First-principles data

| compound | space group | case | method | remark | result |
|---|---|---|---|---|---|
| GaAlNP | Cm | neutral Ga monovacancy (V(Ga)) (next to 2 N), periodic cell with 36 atoms | r²SCAN+rVV10 | - | calculated electronic gap between occupied and empty levels 0.000 eV |
| ScNiLiAl | Imm2 | - | DFT (PBEsol) | - | D(E) averaged from about 0.4 eV below to about 0.4 eV above E_F 0.769 states/eV per atom; G_H 52.39 GPa; Hill-averaged Young's modulus 132.7 GPa; Poisson's ratio ν_H in the Hill approximation 0.267; isotropic aggregate V_P 6.420 km/s; S-wave velocity of the polycrystalline material 3.622 km/s |
| NaCaCoH₆ (1 1 0) | F4̄3m | film 9.8 angstroms in thickness | HSEsol | - | VBM depth below vacuum 6.4 eV |
| CsScCdCl₆ | P312 | neutral Cl monovacancy (V(Cl)), periodic cell with 27 atoms | HISS | doubtful: the cell's symmetry or starting geometry may have kept it from a lower structure | calculated max. energy gap near E_F 4.615 eV; largest atomic spin magnetic moment 0.694 μB |
| ScRuIn (101̄0) | P6̄2m | film 4.4 angstroms in thickness | DFT (PBEsol) | - | specific surface energy 1.4 J/m^2 |
| CuGePS | R3m | (11-20) surface, 3.7 Å film | r2SCAN meta-GGA | - | specific surface energy 0.5 J/m^2 |
| CaScCu₂Ga₂ | P3̄m1 | - | DFT (PBEsol) | - | calculated electronic band gap 0.0 eV |
| Ir₃Rh₂ | I4/mmm | - | vdW-DF | - | D(E) averaged from about 0.2 eV below to about 0.2 eV above E_F 1.096 states/eV per atom |
| RuAgCu2 | P3m1 | (11-20) surface, 5.3 Å film | BEEF-vdW | doubtful: it includes the strain energy of another functional's geometry | specific surface energy 1.4 J/m^2 |
| Ag₅Zn₂Ga₄ (1 0 0) | C2/m | film 9.2 angstroms in thickness | r2SCAN meta-GGA | - | specific surface energy 1.1 J/m^2 |
| NaTi2O4 | Fd-3m | neutral Ti vacancy, 28-atom cell | GFN1-xTB (tight binding) | - | D(E) averaged from about 0.4 eV below to about 0.4 eV above E_F 0.001 states/eV per atom |
| Rb₂AgBiCl₆ | I4/m | - | HSE06 hybrid DFT | - | lattice parameter a 7.468 Å; unit-cell parameter c 11.08 Å; mass per unit volume 3.764 g/cm^3; mean nearest-neighbour distance 2.852 Å; shortest interatomic distance 2.710 Å |